Simulation summary

| Compound | Symmetry | experiment | Method | Theoretical E_g [eV] |
|---|---|---|---|---|
| TiS2 | P63mc | TiS2 (P-3m1): band gap = 0.2 eV (approximate, degenerate semiconductor) | r2SCAN+rVV10 | 0.23 |